crystal & symmetry & case & functional & remark & result & measured \\
\hline
NiS$_2$O$_6$F$_2$ & P$\bar{3}$ & - & r2SCAN+U & the magnetic order is undecided & net moment 0.2 μB per atom & - \\
gadolinium manganese vanadium oxide (GdMn$_3$V$_4$O$_{12}$) & Im$\bar{3}$ & - & HSE06 hybrid DFT & - & computed least direct gap 1.54 eV & - \\
zirconium oxide (Zr$_6$O) & P$\bar{3}$1m & - & r2SCAN meta-GGA & - & shear modulus 54 GPa; Young's modulus 141 GPa & - \\
strontium tantalum nitride (Sr$_2$TaN$_3$) & C2/c & (010) slab & r2SCAN+rVV10 & - & surface energy 0.9 J/m² & - \\
hafnium zirconium nitride (HfZr$_2$N$_4$) & Pnma & - & a calculation of effective masses (r2SCAN on HSE06's structure, without spin-orbit coupling) & - & electron mass in the lightest direction 0.71 mₑ; electron mass in the heaviest direction 6.51 mₑ; density-of-states mass of the electrons 3.66 mₑ; electrons' distance to the next band at their edge 0.13 eV; electrons' least distance to the next band, among the states near their edge 0.00 eV; distance from the electrons' edge to the other spin's 0.00 eV & - \\
LaCrO3 & Pnma & - & r2SCAN+rVV10 & - & density 6.83 g/cm³; energy above competing phases -144 meV/atom; cohesive energy 6.56 eV/atom & density = 6.74 g/cm³ (perovskite) \\
potassium cadmium oxide (K$_2$Cd$_2$O$_3$) & P2$_1$/c & - & r2SCAN for the defects, against the other code's G0W0 band edges & - & p-type doping limit above G0W0's valence-band top 1.15 eV; n-type doping limit below G0W0's conduction-band bottom -1.06 eV & - \\
zirconium tin oxide (ZrSn$_2$O$_6$) & P$\bar{3}$1m & - & an optimally tuned hybrid (PBE-based) & - & tuned share of exact exchange at short range 24.8 %; spread of the Wannier function that it's tuned on 0.96 Å² & - \\